Computed values

crystal & symmetry & theory & result & experiment \\
\hline
tetragonal BaAgF₅ & I4̄m2 & r2SCAN+rVV10 & density 4.30 g/cm³; energy above competing phases 181 meV/atom; cohesive energy 3.77 eV/atom & - \\
monoclinic Cs₂SrHfO₄ & Pc & DFT-r2SCAN & density 5.06 g/cm³; energy above competing phases 58 meV/atom; cohesive energy 5.32 eV/atom & - \\
ScSn4 & Cmmm & DFT-r2SCAN & density 6.79 g/cm³; cohesive energy 3.63 eV/atom; states at Fermi level 0.464 per eV per atom & - \\
orthorhombic WO₂Cl₂ (tungsten dichloride dioxide) & Fmm2 & r2SCAN+D4 & density 4.55 g/cm³; energy above competing phases -22 meV/atom & WO2Cl2 (phase not stated): density = 4.67 g/cm³ \\
monoclinic AlI₃ (aluminum iodide) & P2₁/c & r2SCAN+rVV10 & density 4.14 g/cm³; energy above competing phases -203 meV/atom; cohesive energy 2.76 eV/atom & density = 3.98 g/cm³ (288 to 298 K), cohesive energy = 209 kcal/mol (298 K) \\
tetragonal Rb₂K₅CaH₄ & P4/mmm & DFT-r2SCAN & density 1.34 g/cm³; cohesive energy 1.66 eV/atom & - \\
NiCr2S4 & C2/m & r2SCAN+rVV10 & density 4.30 g/cm³ & - \\
orthorhombic Rb₂GeAs₂ & Ibam & DFT-PBE & density 3.74 g/cm³; energy above competing phases -49 meV/atom; cohesive energy 2.64 eV/atom & - \\